Calculated properties

Formula  Symmetry  System  measured  Method  Remark  Result
R-3m SnSb2Te4(0001) on C2/c BiVO4(010)  -  -  -  r²SCAN+rVV10 with HSE06 band edges  this method missed its lab check  CBO (SnSb₂Te₄ − BiVO₄) -0.19 eV
LiNbO3-type zinc metastannate  -  interstitial Sn (Snᵢ), in the growth environment that most promotes this defect  -  r²SCAN with HSE06 band edges  further charges may be stable  defect formation energy E^f for a mid-gap Fermi level -1.96 eV
β′-NbRu(101)/cubic BAs(100) contact  -  -  -  r²SCAN+rVV10 with HSE06 band edges  this method failed a lab check: a barrier's change between two metals on one substrate  n-type barrier height 1.39 eV; p-type barrier height 0.37 eV
Ge1 Mg8 Pt2  C2/m  -  -  r2SCAN meta-GGA  -  electric field gradient Vzz at Pt -2.40 ×10²¹ V/m²; quadrupole asymmetry parameter for platinum 0.93
SnHPO3  Cc  -  -  r²SCAN+rVV10  -  single-axis rms displacement u_rms (Sn, 298 K) 0.114 Å; single-axis rms displacement u_rms (H, 298 K) 0.177 Å; single-axis rms displacement u_rms (P, 298 K) 0.100 Å; single-axis rms displacement u_rms (O, 298 K) 0.123 Å
SrIr2Ga9  P6/mmm  193Ir Mössbauer spectrum  -  r2SCAN meta-GGA  -  Ir Mössbauer ΔEQ 0.18 mm/s
Ga(010) on NaF(001) (rock salt structure)  -  -  -  r²SCAN+rVV10  -  interfacial distance 3.11 Å
Cl6 Cr1 Rb1 Zn1  P312  -  -  r²SCAN+SOC  -  orbital contribution to the Cr magnetic moment with spins oriented along the c axis -0.016 μ_B; Cr orbital moment for magnetization along [1 1̄ 0] -0.017 μ_B
Co4 Ir5  I4/mmm  -  -  r²SCAN+SOC  -  magnetic anisotropy constant K 4.35 MJ/m³; MAE 0.79 meV per magnetic atom
LiBiMnBr6  P-31c  -  -  r²SCAN+SOC  -  orbital contribution to the Mn magnetic moment with spins oriented along the c axis 0.013 μ_B; Mn orbital moment for magnetization along [1 1̄ 0] 0.013 μ_B
Ta2Fe3Ir  P63/mmc  -  -  r²SCAN+SOC  -  magnetic anisotropy constant K -9.85 MJ/m³; MAE -1.7 meV per magnetic atom
B2 Ir3 Sr1  P6/mmm  -  -  r2SCAN meta-GGA  -  magnitude of the Ir quadrupole coupling constant 163 MHz; highest zero-field quadrupole resonance frequency of the Ir nuclei 83.0 MHz; electric field gradient Vzz at B 0.23 ×10²¹ V/m²; magnitude of the B quadrupole coupling constant 0.230 MHz; highest zero-field quadrupole resonance frequency of the B nuclei 0.115 MHz
BaIr2F12  P-1  -  -  r²SCAN+rVV10  -  electric field gradient Vzz at Ir 41.4 ×10²¹ V/m²; quadrupole asymmetry parameter for iridium 0.06
dibarium trisilicate  P2₁/c  As-for-Si substitution (As_Si), at (0.15, 0.18, 0.39), Wyckoff 4e, for the growth condition that minimizes the defect's E_f  -  r²SCAN with HSE06 band edges  -  defect formation energy E^f for a mid-gap Fermi level 1.06 eV
yttrium carbonate  I2₁3  interstitial O (Oᵢ)  -  HSE06 hybrid DFT  -  (-/0) charge transition level above the VBM 3.95 eV; (-/0) charge transition level below the CBM 3.78 eV
body-centered cubic rubidium  -  -  shear modulus 0.91 GPa (bcc, 298 K), Young's modulus 2.35 GPa (bcc, 300 K, annealed), Poisson's ratio 0.29 (bcc), C11 2.96 GPa (cubic, single crystal, 170 K), C12 2.44 GPa (bcc)  revPBE+D3  -  isotropic modulus of rigidity 1.06 GPa; E (polycrystalline average) 2.82 GPa; effective isotropic Poisson ratio 0.336; C11 3.3 GPa; C12 2.6 GPa; C13 2.6 GPa
Ba2Au2HgH6  C2/m  197Au Mössbauer spectrum  -  r2SCAN meta-GGA  -  Au Mössbauer ΔEQ 8.22 mm/s; electric field gradient Vzz at Au 71.2 ×10²¹ V/m²; quadrupole asymmetry parameter for gold 0.74
B5 F3 O7 Sr1  Cmc2₁  for T = 600 K  -  r2SCAN meta-GGA  -  cutoff frequency for 50% of the phonon heat transport in 100 nm grains 90 cm⁻¹
B1 La1 Ni4  P6/mmm  -  -  r2SCAN meta-GGA  -  energy of the lowest plasmon mode 19.88 eV
Ba4 Hf3 O10  I4/mmm  Al-for-Hf substitution (Al_Hf), at (0, 0, 0.14), Wyckoff 4e, for the growth condition that minimizes the defect's E_f  -  r²SCAN with HSE06 band edges  -  formation energy at the VBM for charge state 0 1.49 eV; formation energy at the VBM for charge state -1 2.67 eV
La3 Ni2 O8 Ra1  Amm2  -  -  r²SCAN+U shifted to the HSE06 gap  -  index of refraction n for 589 nm light 1.74
As2 Bi4 S3  P3̄m1  hole transport  -  HSE06+SOC  -  Seebeck coefficient α for a doping density of 1e+21/cm³ at 300 K 55 μV/K
Co1 Pd1  Cmmm  -  -  r²SCAN+SOC  -  magnetic anisotropy constant K 0.26 MJ/m³; MAE 0.043 meV per magnetic atom; anisotropy field 0.60 T; magnetic hardness parameter 0.53; BH_max limit 230 kJ/m³
Au2 Cu1 Zn8  C2/m  gold-197 Mössbauer spectra  -  r2SCAN meta-GGA  -  Au Mössbauer ΔEQ 1.01 mm/s; electric field gradient Vzz at Au 9.05 ×10²¹ V/m²; quadrupole asymmetry parameter for gold 0.54